## bond scission in adsorbed CH$_{3}$ yielding CH$_{2}$* + H* on the Si/Ti-terminated (131) plane of the C54 polymorph of TiSi$_{2}$ (Miller indices for a < b < c)
rev-vdW-DF2 results
remark: not checked against measurements
reaction energy (each species adsorbed separately): 0.02 eV

## bare W(110), reaction MoCl5 → MoCl4* + Cl* at a full inhibitor layer of 1,2,4-triazole (bound by triazole → C2H3N3*; 2.7 per nm²), 1.48 nm² cell
r²SCAN+rVV10 results
remark: not checked against measurements; the inhibitors move aside, over an unknown barrier
reaction energy (from the separated reactants to the adsorbed products): -3.58 eV

## surface reaction CH$_{3}$CHCH_ads → CH$_{3}$CCH_ads + H_ads on HfN(100), Hf/N termination
r²SCAN+rVV10//rev-vdW-DF2 results
remark: not checked against measurements; the program warned about an electronic state
reaction energy (each species adsorbed separately): 0.14 eV

## CH$_{2}$C(O)CHCO* → CH$_{2}$C(CH)O* + CO* on Rh(111)
optB88-vdW//rev-vdW-DF2 results
remark: not checked against measurements
reaction energy (each species adsorbed separately): -0.23 eV

## the reaction CHNH* → HCN* + H* on Mo(110)
optB88-vdW//rev-vdW-DF2 results
remark: not checked against measurements
reaction energy (each species adsorbed separately): -0.66 eV

## SiO$_{2}$(101) (α-cristobalite, NH$_{2}$ coverage 4.9 nm⁻²), reaction NH2* + BuSH → SBu* + NH3 (BuSH = butanethiol), 1.63 nm² cell
optB88-vdW//r²SCAN+rVV10 results
remark: not checked against measurements; the gaseous product is hardly bound there; the slab has a lower form; the surface is metastable, as it has a lower form
reaction energy (from the separated reactants to the adsorbed products): 0.02 eV

## the reaction CH3CH2C* → CH3CHC* + H* on Si-terminated PtSi(011) (axes b < a < c)
rev-vdW-DF2 results
remark: not checked against measurements; the surface itself rearranges
reaction energy (each species adsorbed separately): -0.20 eV

## Si(111):Cl with one Cl per top Si, etch step (*Si)2SiCl2 → the surface without it + SiCl2(g) (SiCl2 leaving; once the site has reacted with 1 Cl2), 1.15 nm² cell
HSE06-D3(BJ)//r²SCAN+rVV10 results
remark: r2SCAN+rVV10 missed its lab check on desorption; an adsorbed atom starts beneath the surface; includes the strain of a crowded layer
reaction energy (to the separated products): 0.81 eV

## elementary step Ta(CH$_{3}$)$_{3}$Cl(ad) → Ta(CH$_{3}$)$_{2}$Cl(ad) + CH$_{3}$(ad) on ε-TaN(10-11) terminated by N atoms
optB88-vdW//rev-vdW-DF2 results
remark: this method puts whole depositions too far uphill
reaction energy (each species adsorbed separately): -0.52 eV

## reaction Al(C2H5)(acac)* → Al(acac)* + C2H5* on Al/Ni-terminated NiAl(110), acac: acetylacetonate
r²SCAN+rVV10//rev-vdW-DF2 results
remark: this method puts whole depositions too far uphill
reaction energy (each species adsorbed separately): 0.59 eV

## cleavage of hydrogen from surface-bound Ti(C$_{2}$H$_{5}$)Br$_{3}$, with Ti(C$_{2}$H$_{4}$)Br$_{3}$ and H both staying adsorbed, on Al$_{3}$Ti(110) terminated by aluminum
optB88-vdW//rev-vdW-DF2 results
remark: this method puts whole depositions too far uphill
reaction energy (each species adsorbed separately): 0.37 eV

## reaction Ir(EtCp)(chd)* → Ir(EtCp)* + chd* on Ir(211), chd: 1,3-cyclohexadiene
rev-vdW-DF2 results
remark: this method puts whole depositions too far uphill
reaction energy (each species adsorbed separately): -1.54 eV

## amorphous Si$_{3}$N$_{4}$ with 4.3×10¹⁴ cm⁻² NH$_{2}$ and 4.3×10¹⁴ cm⁻² NH, reaction Si(OH)(OtBu)3 → C12H27O4Si* + H* (by O-H scission, opening one of the surface's Si-N bonds; Si(OH)(OtBu)3 = tris(tert-butoxy)(hydroxy)silane), 1.16 nm² cell
HSE06-D3(BJ)//r²SCAN+rVV10 results
remark: not checked against measurements; its edge-sharing tetrahedra may be unusually reactive; one patch of a glass that a learned potential made; the slab has a lower form
reaction energy (from the separated reactants to the adsorbed products, with the surface annealed): -1.88 eV

## hydroxylated wurtzite ZnO(0001), with 5.6 bridging OH per nm², reaction O-H* + HfCl4 → O-HfCl3* + HCl (first ligand exchange), 1.08 nm² cell
ωB97M-V//r²SCAN+rVV10 results
remark: not checked against measurements; the polar slab has an unscreened field
reaction energy (from the separated reactants to the separated products): -2.10 eV
reaction energy (from the separated reactants to the separated products, at the best site found): -2.40 eV

## surface reaction CH$_{3}$CH(CH)OH_ads → CH$_{3}$CH(C)OH_ads + H_ads on single-crystal Co(0001)
rev-vdW-DF2 results
remark: not checked against measurements
reaction energy (each species adsorbed separately): -0.37 eV

## reaction Ti(CH3CH(CH3)O)2(NH)* + H* → Ti(CH3CH(CH3)O)(NH)* + CH3CH(CH3)OH* on N/Ti-terminated TiN(100)
r²SCAN+rVV10//rev-vdW-DF2 results
remark: this method puts whole depositions too far uphill
reaction energy (each species adsorbed separately): 1.59 eV

## Ir(CH$_{2}$CHCH)(CO)$_{3}$* → Ir(CO)$_{3}$* + CH$_{2}$CHCH* over the Si-terminated (011) facet of IrSi (b < a < c)
RPBE//rev-vdW-DF2 results
remark: this method puts whole depositions too far uphill
reaction energy (each species adsorbed separately): -1.28 eV

## bare Cu(111), reaction HfCp(NMe2)3 → C11H22HfN3* + H* (by C-H scission; HfCp(NMe2)3 = (cyclopentadienyl)tris(dimethylamido)hafnium) at a full inhibitor layer of 3-hexyne (bound by hexyne → C6H9* + ½ H2; 2.7 per nm²), 1.48 nm² cell
r²SCAN+rVV10 results
remark: not checked against measurements; a product has no bond to the surface, and might desorb; the inhibitors move aside, over an unknown barrier
reaction energy (from the separated reactants to the adsorbed products): 0.60 eV

## reaction CH4* → CH3* + H* on Al-terminated RuAl(100) precovered with 7.4 CH3 per nm², 1.07 nm² cell
r²SCAN+rVV10//rev-vdW-DF2 results
remark: not checked against measurements; the layer rearranges into a higher form than its reference, and a lower one may exist
reaction energy (each species adsorbed separately): 0.60 eV

## the reaction SiFI2* → SiI2* + F* on Si-terminated hexagonal MoSi2(10-11)
rev-vdW-DF2 results
remark: not checked against measurements; an adsorbate has partly split; the surface itself rearranges
reaction energy (each species adsorbed separately): -0.26 eV

## amorphous HfO2 with 6.7 OH per nm², reaction [C6H6N]* + Hf(MeCp)2Me2 → Me* + [C6H6N]Hf(MeCp)2Me (Hf(MeCp)2Me2 = dimethylbis(methylcyclopentadienyl)hafnium) at a full inhibitor layer of aniline (bound by aniline + OH* → C6H6N* + H2O; 4.2 per nm²), less one molecule per cell,, 1.19 nm² cell
HSE06-D3(BJ)//r²SCAN+rVV10 results
remark: not checked against measurements; one patch of a glass that a learned potential made
reaction energy (from the separated reactants to the adsorbed products): -0.61 eV
reaction energy (from the separated reactants to the separated products): 0.71 eV

## borophosphosilicate glass (Si$_{28}$B$_{6}$P$_{4}$O$_{75}$, B:P:Si = 3:2:14), reaction B-O + HF → B-F + H-O of one molecule with one B-O bond, at one 1.36 Å bond picked as typical, with the attacked B bonded to 3 O, and the leaving O to 1 B and 1 Si at an angle of 127° to the bond
r²SCAN on r²SCAN+rVV10 geometries results
remark: the same calculation in r2SCAN+rVV10 missed its lab check on reaction energies; the glass is a bond-switching model; the attacked bond doesn't fully break
reaction energy (from the free gas and the empty glass, negative if favourable): -0.21 eV

## H-covered Ge(110), reaction H* + H* → H2(g) (recombinative desorption) at two bonded surface atoms (Ge-H and Ge-H), 1.36 nm² cell
HSE06-D3(BJ)//r²SCAN+rVV10 with a CCSD(T) cluster correction results
remark: not checked against measurements
reaction energy (to the separated products): 1.45 eV
reaction energy (to the adsorbed products, before desorption): 1.39 eV
desorption energy of the gaseous product: 0.07 eV

## hydroxylated m-ZrO$_{2}$(-111), bridging OH coverage 4.5 nm⁻², reaction [C2H5O]* + HfCl4 → Cl* + [C2H5O]HfCl3* at a full inhibitor layer of ethanol (bound by EtOH + OH* → C2H5O* + H2O; 4.5 per nm²), 1.33 nm² cell
HSE06-D3(BJ)//r²SCAN+rVV10 results
remark: not checked against measurements; in the adsorbed product the ligand only bridges to the surface; other bonds change too
reaction energy (from the separated reactants to the adsorbed products): -2.88 eV